With r²SCAN+U, we obtain for MnNb2O6 (space group C2/m) a hole effective mass at 18° from the normal to the ab plane of 7.0 m_0 and a hole mass along the b-axis of 8.2 m_0.
With r²SCAN+rVV10, we obtain for C12H9Ag3As2N2O12 (space group P-1) a m* of holes at 2° from the a-axis of 3.0 m_0 and an effective mass of holes at 12° to the b-axis of 17 m_0.
With r²SCAN+U, we obtain for Co2F2MgO8P2 (space group P-1) a hole effective mass m_h* at 9° to the [01−1] axis of 2.8 m_0, a m* of holes at 17° from the a-axis of 10 m_0 and a hole effective mass m_h* at 8° to the [111] axis of 18 m_0.
Calculations on AuOScSe (space group P222_1) with r2SCAN yield a hole effective mass along c of 0.45 m_0, a hole effective mass along [100] of 0.70 m_0 and a hole mass along the b-axis of 2.3 m_0.
With r²SCAN+rVV10, we obtain for LuSe2Br2 (space group P-1) a m_h* (12° from c) of 2.3 m_0, a m* of holes at 16° from the a-axis of 5.0 m_0 and a hole mass 4° off the (010) normal of 36 m_0.
With r²SCAN+rVV10, we obtain for C10H10N4PtS4 (space group P-1) a m* of holes at 5° from the a-axis of 14 m_0.
With r²SCAN+rVV10, we obtain for K2DySbTe4 (space group P2/m) a hole effective mass along [100] of 0.43 m_0, a hole mass along the b-axis of 1.0 m_0 and an effective mass of holes along c* of 9.3 m_0.
With r2SCAN, we obtain for F6TeZn (space group R-3) a hole eff. mass (ab plane) of 1.7 m_0 and a hole effective mass along c of 1.3 m_0.
With r2SCAN, we obtain for Ca5Al6O14 (space group Cmc21) a hole mass along the b-axis of 9.4 m_0, a hole effective mass along c of 16 m_0 and a hole effective mass along [100] of 46 m_0.
With r²SCAN+rVV10, we obtain for C6H13O3PSe (space group Cc) a m_h* (8° from c) of 36 m_0.
Calculations on AlB2O6Sc (space group R-3) with r2SCAN yield a hole eff. mass (ab plane) of 1.9 m_0 and a hole effective mass along c of 2.7 m_0.
With r²SCAN+rVV10, we obtain for Cl5Cs2FPb2 (space group Amm2) a hole effective mass along [100] of 0.23 m_0, a hole effective mass along c of 0.31 m_0 and a hole mass along the b-axis of 0.66 m_0.
With r²SCAN+U, we obtain for CdCrF6Tl (space group Imma) a hole effective mass along c of 5.7 m_0, a hole mass along the b-axis of 6.4 m_0 and a hole effective mass along [100] of 11 m_0.
With r2SCAN, we obtain for AgAsS2 (space group P2_1) a m* of holes at 25° from the a-axis of 0.44 m_0, a hole mass along the b-axis of 0.87 m_0 and a hole effective mass m_h* at 8° to the [101] axis of 1.1 m_0.
With r2SCAN, we obtain for O9RbSi3Ta (space group P-6c2) a hole eff. mass (ab plane) of 7.9 m_0 and a hole effective mass along c of 1.1 m_0.
With r2SCAN, we obtain for Ba2Eu2O8PtZn (space group Pnma) a hole mass along the b-axis of 4.9 m_0, a hole effective mass along [100] of 14 m_0 and a hole effective mass along c of 50 m_0.